Simulation summary

SrAgCrF6 [P21/c] by r2SCAN+U → closest Cr–F contact distance 1.89 angstrom, closest Ag–F contact distance 2.26 angstrom, closest Sr–F contact distance 2.47 angstrom
CdGeI4 [C2/m] by r2SCAN+rVV10 → closest Cd–I contact distance 2.99 angstrom, closest Ge–I contact distance 3.00 angstrom
SrLa2MgCo [P4/mmm] by DFT-r2SCAN → closest La–Co contact distance 2.68 angstrom, closest Mg–Co contact distance 2.73 angstrom, closest Sr–Mg contact distance 3.79 angstrom
LaSc2Pd4Al [R-3m] by DFT-r2SCAN → closest Pd–Al contact distance 2.55 angstrom, closest Sc–Pd contact distance 2.67 angstrom, closest La–Pd contact distance 3.18 angstrom
YbYAl6(BO3)8 [R32] by DFT-r2SCAN → closest B–O contact distance 1.37 angstrom, closest Al–O contact distance 1.86 angstrom, closest Yb–O contact distance 2.30 angstrom, closest Y–O contact distance 2.32 angstrom
Np2O3Cl4 [P-1] by r2SCAN+rVV10 → closest Np–O contact distance 2.00 angstrom, closest Np–Cl contact distance 2.72 angstrom
C18H24CuN6O10 [P-1] by r2SCAN+rVV10 → closest H–O contact distance 0.97 angstrom, closest H–C contact distance 1.08 angstrom, closest C–O contact distance 1.25 angstrom, closest N–C contact distance 1.30 angstrom, distance between nearest carbon atoms 1.38 angstrom, closest N–Cu contact distance 1.96 angstrom
ordered CaAuSb0.5As0.5 [P3m1] by DFT-r2SCAN → closest Au–As contact distance 2.63 angstrom, closest Au–Sb contact distance 2.64 angstrom, closest Ca–As contact distance 3.19 angstrom, closest Ca–Au contact distance 3.19 angstrom
Mn3Pd12Zn [P4/mmm] by DFT-r2SCAN → distance between nearest palladium atoms 2.74 angstrom, closest Pd–Zn contact distance 2.74 angstrom, closest Mn–Pd contact distance 2.75 angstrom
Nb3Rh2Ir3 [Pmmm] by DFT-r2SCAN → closest Nb–Ir contact distance 2.72 angstrom, closest Nb–Rh contact distance 2.75 angstrom
Sc6IrSn2 [P-62m] by DFT-r2SCAN → closest Sc–Ir contact distance 2.69 angstrom, closest Sc–Sn contact distance 3.03 angstrom
Na2Hf2SnSe6 [C2/m] by r2SCAN+rVV10 → closest Hf–Se contact distance 2.68 angstrom, closest Sn–Se contact distance 2.92 angstrom, closest Na–Se contact distance 2.94 angstrom